## germanium (100)-(2×1) with a single chlorine on each dimer atom, etch step H(g) → H (on its neighbour Ge), with the surface's Ge-Ge parted (the first reaction of H• near the Ge-Ge back bond of (*Ge)2(*GeCl)GeCl), 1.28 nm² supercell
transition-state theory on HSE06-D3(BJ)//r²SCAN+rVV10 with a ωB97M-V cluster correction results
remark: r2SCAN+rVV10 missed its lab check on barriers; a lower path may exist; another bond may react more easily; semilocal DFT tends to lower or remove radicals' barriers; the saddle may be that of another motion
lg(r/s⁻¹) per free surface site at 25 °C, starting from the gas at a pressure of 1 Torr: 4.8
lg(r/s⁻¹) per free surface site at 250 °C, starting from the gas at a pressure of 1 Torr: 5.1
lg(r/s⁻¹) per free surface site at 600 °C, starting from the gas at a pressure of 1 Torr: 5.3

## the aqueous oxidation of the Si-Si bond of Si(OH)-Si across the dimer of a nine-atom cage cut from Si(100) and capped with H (a cluster model of silicon) by H2O2, 3 further explicit waters, etchant at 1 mol/L, multistep oxidation
LC-ωPBE-D3(BJ)/SMD//B3LYP-D4 results
remark: this method missed its lab check; the change with temperature is unreliable
log10 of the per-bond transition state theory rate in s⁻¹ at 80 °C in 1 M etchant: -5.1

## Al(CH3)F2 on the mixed aluminum/cobalt-terminated CoAl (110) surface
rev-vdW-DF2 results
remark: some starts fell apart, so it may be short-lived
smallest bond length between Al of the adsorbate and Co of the surface: 2.39 angstrom
shortest Al(adsorbate)–Al(surface) bond length: 2.84 angstrom
smallest bond length between F of the adsorbate and Al of the surface: 1.92 angstrom
intra-adsorbate Al–C bond length: 1.95 angstrom
intra-adsorbate C–H bond length: 1.10 angstrom
intra-adsorbate Al–F bond length: 1.83 angstrom

## surface reaction SiH2Br2_ads → SiHBr2_ads + H_ads on single-crystal Mo(110)
harmonic transition-state theory on rev-vdW-DF2 results
remark: this method missed its lab check on barriers; it probably has a faster way to split; the saddle is mainly another motion than the bond's breaking; further bonds break past the saddle
log10(kf/s⁻¹) at 200 °C: 12.3
log10(kf/s⁻¹) at 300 °C: 12.4
log10(kf/s⁻¹) at 400 °C: 12.5
log10 of the site-normalized backward rate constant in s⁻¹ at unit coverages, 300 °C: 11.9
log10 of the reactive uptake coefficient per gas-surface collision at T = 300 °C: 0.0

## freestanding (101)-oriented rutile TiO2 (P42/mnm) film 6 cation layers thick, without adsorbed species
LDA on r²SCAN+rVV10 geometries results
remark: not checked against measurements
surface energy per unit area (mean of both faces): 1.4 J m-2
abs(E_vac(top face) − E_vac(bottom face)): 0.01 eV

## wurtzite AlN alloyed with Zn and Zr at 16.7% and 16.7% of the cation sites, respectively, (0001) film, 0% biaxial strain, one Al32Zn8Zr8N48 SQS
r²SCAN+rVV10 results
density: 4.245 g/cc
effective polar phonon frequency perpendicular to the c axis: 582 cm-1
effective frequency of polar phonons polarised along c: 468 cm-1

## a free-standing (100) film of 8 cation layers cut from polar orthorhombic (Pca21) Hf0.5Zr0.5O2, polar axis c, Hf and Zr in alternate planes, with 2 × (O replaced by 2 F) on each face per 26 Å² cell
r²SCAN+rVV10 results
remark: not checked against measurements
effective coordination number (ECoN) of cation layer 1 from the positive polar face: 6.6
effective coordination number (ECoN) of cation layer 2 from the positive polar face: 6.8
effective coordination number (ECoN) of cation layer 3 from the positive polar face: 6.8
effective coordination number (ECoN) of cation layer 4 from the positive polar face: 6.8
effective coordination number (ECoN) of cation layer 5 from the positive polar face: 6.8
effective coordination number (ECoN) of cation layer 6 from the positive polar face: 6.8

## SiO2 layer on Si0.75Ge0.25(110) strained to match silicon in-plane, Si dangling bond (backed by three Si, a centre of the Pb family) with added F near the interface, located in Si0.75Ge0.25, interface 1 at a distance of 1.0 Å
r2SCAN meta-GGA results
remark: one site in one model; the site was built around H, so may be tight; a lower structure may be missing; not checked against measurements
passivation energy referenced to molecular F2 (negative = exothermic, EF at mid-gap of Si0.75Ge0.25): -4.90 eV
passivation reaction energy (negative if exothermic) from HF, releasing 1/2 H2 (Fermi level at mid-gap of Si0.75Ge0.25): -2.08 eV